DFT results

## α-quartz SiO2 in P3221, Sn on Si's site next to a vacancy of O, charge 0, atom: Si with 3 O at 1.60 to 1.61 Å and 1 Sn at 2.59 Å, 1.6 Å from the defect
r2SCAN results
ground-state q_Bader(Si): 2.69 e
change in Si Bader charge relative to the perfect crystal: -0.54 e

## hydrogen-passivated Si(100)-2×1 surface with a single H on every dimer atom, surface Si atom (bonded to H and 3 Si; 1.3 Å below the adsorbate-free surface's top heavy atom) beside reacted NF3 (split into FN (on Si) and 2 × F (on Si)), at a coverage of 0.85/nm²
r2SCAN on r2SCAN+rVV10 geometries results
remark: other products may be lower
Bader atomic charge q(Si) in the electronic ground state: 0.59 e
final-state Bader charge of Si, including the core-hole charge: -0.82 e